{"formula": "intermetallic TaRh2Al", "sg": "P4/mmm", "xc": "DFT (PBEsol)", "remark": "without LO-TO splitting", "highest Γ-point phonon frequency [cm-1]": 339}
{"formula": "scandium indium telluride ScInTe3", "sg": "Cmc21", "xc": "HSE06+D3(BJ)", "formation energy from the elements [eV per atom]": -0.90}